Calculated properties

Compound & System & Theory & Remark & Result \\
\hline
wet-etch step in which H$_2$SO$_4$ in water breaks the Si-O bond of the SiO$_2$ cluster model Si(OH)F$_2$-OSiH$_3$ & microsolvated by 3 additional H2O, c(preassociated etchant) = 1 mol/L, associative path & PBE0-D3(BJ)/SMD//B3LYP-D4 & this method missed its lab check; in ωB97M-V/SMD it lies below a neighboring minimum, so is no barrier from that side & ΔG(separated reactants → TS2) at 25 °C (H transfer) 62.9 kJ/mol \\
the second intermediate in the aqueous cleavage of the Si-N bond of Si(NHSiH3)2(OH)-NHSiH3 (a cluster model of silicon nitride) by HF with HCl & 3 further explicit waters, etchant at 1 mol/L, its parts already together, associative path; at this point: adduct & B3LYP-D4/C-PCM & - & Si–N_LG distance (LG: leaving group) 1.856 angstrom; d(Si–F) of the new bond 1.717 angstrom; ∠(new bond, bond to LG) 89 degrees \\